First-principles data

crystal & space group & functional & interband ε2 averaged over 800–2500 nm \\
\hline
tetragonal Mg2Au6Al & P42/mnm, No. 136 & r2SCAN meta-GGA & 68 \\
Ti2Ni4Cu3 & P-3m1 & r2SCAN meta-GGA & 51 \\
monoclinic Cu7AgAu4 & C2/m, No. 12 & r2SCAN meta-GGA & 40 \\
orthorhombic CaLaIr2Zn & Imm2, No. 44 & r2SCAN meta-GGA & 28 \\
tetragonal La2Pt4InSb3 & P-4m2, No. 115 & r2SCAN meta-GGA & 23 \\
Pd5In & Cmmm & r2SCAN meta-GGA & 44 \\
monoclinic Y2IrSn2 & C2/m, No. 12 & r2SCAN meta-GGA & 23 \\
tetragonal Ba2ZnGa4Al3 & P-4m2, No. 115 & r2SCAN meta-GGA & 28 \\
trigonal MgHfPt2Al2 & P-3m1, No. 164 & r2SCAN meta-GGA & 28 \\
LiIrB & Fddd & r2SCAN meta-GGA & 15 \\
orthorhombic CaAg2Au10 & Fmmm, No. 69 & r2SCAN meta-GGA & 45 \\
orthorhombic Ca2Pd3 & Immm, No. 71 & r2SCAN meta-GGA & 23 \\
triclinic Ta4RuRh5 & P-1, No. 2 & r2SCAN meta-GGA & 43 \\
monoclinic Zr6MoIn5 & P2/m, No. 10 & r2SCAN meta-GGA & 38 \\
tetragonal V4FeRu & P4/mmm, No. 123 & r2SCAN meta-GGA & 50 \\
tetragonal Ba2Zn4Ge3Bi & P-4m2, No. 115 & r2SCAN meta-GGA & 14 \\